{"formula": "m-ZrO₂", "case": "V_Zr–V_O pair, charge -3, spin 1/2, on the O site with 3 Zr at a mean 2.09 Å, about C1 symmetry, nucleus: Zr with 6 O at 2.05 to 2.27 Å, 3.43 Å from the atom with the most spin", "xc": "PBEsol on HSE06 geometries", "remark": "hardly checked against measurements for such a metal; much of the isotropic part may be the PAW potential's error; the isotropic part is numerically unsure by about 3 MHz; the orbital term is left out, and may be large; the isotropic part lacks core polarization", "⁹¹Zr isotropic hyperfine coupling constant [MHz]": -58.8}
{"formula": "HfZrO₄ (hafnium zirconium oxide)", "sg": "Pc", "case": "Hᵢ–Hᵢ pair, polar orthorhombic phase, Hf and Zr in alternate (001) planes, charge -1, spin 1/2, about C1 symmetry, nucleus: Zr with 1 H at 2.10 Å and 7 O at 2.10 to 2.37 Å, with the most spin", "xc": "PBEsol on HSE06 geometries", "remark": "hardly checked against measurements for such a metal; this charge is never the stable one; much of the isotropic part may be the PAW potential's error; the isotropic part is numerically unsure by about 3 MHz; the orbital term is left out, and may be large; the isotropic part lacks core polarization", "⁹¹Zr isotropic hyperfine coupling constant [MHz]": 20.1}